| crystal | system | method | remark | ¹⁷O quadrupole coupling constant (C_Q) [MHz] | EFG tensor asymmetry |
|---|---|---|---|---|---|
| amorphous InGaZnO4 (cooled at 270 K/ps) | O atom (neighbours Ga at 1.82 Å (which has 4 O), Ga at 1.86 Å (4 O), Zn at 1.98 Å (5 O); 3.28 Å from the defect) at an O vacancy (charge 0; the missing O was bonded to 2 In and 2 Zn; nearest metals In at 1.4 Å, Zn at 2.0 Å, Zn at 2.0 Å, Zn at 3.3 Å and Ga at 3.3 Å) | LAK on r²SCAN geometries | such values missed their lab check; a learned potential made the glass; the structure isn't a minimum in HSE06; includes a lasting rearrangement of the glass | 4.10 | 0.71 |